According to r²SCAN, LaVMnP₂ (I4̄m2, No. 119) (remark: doubtful) has a formation energy per atom of -1.1 eV/atom.

According to GGA-PBEsol, BaAu₅ (P6/mmm, No. 191) has a formation energy per atom of -0.3 eV/atom.

According to mBEEF, 4H-silver (-3% strain applied along the [0001] axis) has an electronic DOS in a window of about ±0.2 eV centered on the Fermi energy of 0.269 states/eV per atom and an average Fermi velocity of 14.12 10⁵ m/s.

According to r2SCAN+D3(BJ), C₆H₈N₂O₂S (P2₁/c, No. 14) has a calculated smallest valence-to-conduction band gap at the same k-point of 3.371 eV.